DFT results

K<sub>2</sub>AgVCl<sub>6</sub> [No. 164], (10-10)-oriented surface, film 5.9 angstroms in thickness by PBEsol+SOC -> work function 4.53 eV
TaNb<sub>2</sub>N<sub>3</sub> [No. 11], nitrogen-site carbon (next to 2 Nb and 4 Ta), 1/12 substitution by r²SCAN -> substitution energy 1.19 eV
TaNb<sub>4</sub>Mo<sub>5</sub> [No. 123], (110)-oriented surface, film 6.8 angstroms in thickness by r²SCAN+SOC (remark: doubtful: it includes the strain energy of another functional's geometry) -> surface energy 2.88 J/m²
Cu3Au-type PtNi<sub>3</sub>, platinum-site molybdenum, 1/8 substitution by r²SCAN+rVV10 -> substitution energy 1.05 eV
3R-copper indium oxide, oxygen-site bromine, 1/14 substitution by r²SCAN -> lattice constant a 3.366 Å, lattice constant c 17.80 Å, mean distance from the doped site to its nearest neighbour 2.126 Å, change in volume per atom 5.850 %
CsCuBr3 [C2221], Ag substituting for Cu, 1 in 8 by rev-vdW-DF2 (remark: doubtful: it includes the strain energy of another functional's geometry) -> substitution energy 0.12 eV
NiPtCu12 [P-1] by r²SCAN -> density of states within about 0.4 eV of the Fermi level 0.402 states/eV per atom, energy of mixing from NiCu6 and PtCu6 in the C2/m structure -5.742 meV/atom
WVS4 [Pmma] by LDA -> calculated band gap 0.00 eV
Ta<sub>8</sub>Cd<sub>2</sub>C<sub>4</sub>AsP [No. 44] by r²SCAN -> density of states within about 0.4 eV of the Fermi level 0.304 states/eV per atom, energy of mixing from Ta4CdC2As and Ta4CdC2P in the P-6m2 structure 3.611 meV/atom
InMnF<sub>3</sub> [No. 12], (100)-oriented surface, film 21.6 angstroms in thickness by GGA-PBEsol (remark: not the ground state; doubtful: two programs disagree under PBEsol) -> calculated band gap 1.21 eV
Cd<sub>5</sub>ZnS<sub>4</sub>Se<sub>2</sub> [No. 156], neutral vacant sulfur site (site 1 of 4), 36-atom host supercell by DD-RSH-CAM -> calculated widest gap near the Fermi level 2.005 eV, calculated gap between filled and empty levels 2.005 eV
HgZnSSe [No. 17], (110)-oriented surface, film 4.1 angstroms in thickness by AM05 -> surface energy 0.26 J/m²
Y<sub>2</sub>CoNiSn [No. 6] by HSE -> calculated band gap 0.00 eV
Ni<sub>4</sub>AuAgIn<sub>6</sub> [No. 10] by r²SCAN -> lattice constant a 5.317 Å, lattice constant b 8.975 Å, lattice constant c 5.420 Å
ZrSe5 [Cmcm] by r²SCAN+D3(BJ) -> lattice constant a 3.704 Å, lattice constant b 13.77 Å, lattice constant c 12.34 Å, density 5.133 g/cm³, mean distance to the nearest neighbour 2.542 Å, mean spacing of the layers 6.883 Å
Cs<sub>2</sub>VCl<sub>4</sub>Br<sub>2</sub> [No. 139], cesium-site barium, 1/8 substitution by optB86b-vdW (remark: doubtful: it includes the strain energy of another functional's geometry) -> substitution energy -2.66 eV
PtPd5Cu6 [Cmmm], (010) surface, 6.3 Å film by GGA-PBEsol -> density of states within about 0.2 eV of the Fermi level 1.395 states/eV per atom
Ag<sub>7</sub>Cu<sub>3</sub> [No. 99], (110)-oriented surface, film 8.0 angstroms in thickness by LDA (remark: doubtful: it includes the strain energy of another functional's geometry) -> surface energy 1.39 J/m²
K<sub>2</sub>OsBr<sub>6</sub> (dipotassium hexabromoosmate) [No. 12], (110)-oriented surface, film 11.7 angstroms in thickness by r²SCAN -> ionization potential 5.46 eV
BaYCuSe<sub>3</sub> [No. 11], (010)-oriented surface, film 8.2 angstroms in thickness by MS-PBEl -> ionization potential 4.54 eV
Pd<sub>3</sub>Cu<sub>2</sub>Au<sub>3</sub> [No. 38] by r²SCAN -> volume 15.2 Å³ per atom
MgSc<sub>5</sub>Ir<sub>4</sub> [No. 123] by TM (remark: doubtful: it includes the strain energy of another functional's geometry) -> energy of formation -0.77 eV per atom
W<sub>3</sub>MoO<sub>8</sub> [No. 8], neutral vacant tungsten site (site 1 of 3), 36-atom host supercell by AM05 -> density of states within about 0.4 eV of the Fermi level 0.274 states/eV per atom
SnGe<sub>3</sub> [No. 25], (110)-oriented surface, H-terminated 10.6 Å slab by BLYP -> electron affinity 3.45 eV